According to HSE06, the point defect Pd_Mg× in Mg1 Pd1 Zr1 in #157 (27-atom host supercell, chemical potentials taken from the elemental phases) (remark: doubtful: it includes the strain energy of another functional's geometry) has a formation energy of -1.05 eV.
According to PBEsol, the point defect Va_Si× (8-fold site) in Pt1 Si2 Zr1 in #11 (32-atom host supercell, chemical potentials taken from the elemental phases) has a formation energy of 1.82 eV.
According to AM05, a neutral Li interstitial in PbBPO5 in P3121 (24-atom cell, from the pure elements) (remark: doubtful: it includes the strain energy of another functional's geometry) has a formation energy of 0.65 eV.
At the HSE06 level, the point defect Liᵢ× in Pb4 S2 Se1 Te1 in #2 (32-atom host supercell, chemical potentials taken from the elemental phases) (remark: doubtful: it includes the strain energy of another functional's geometry) shows a formation energy of -0.35 eV.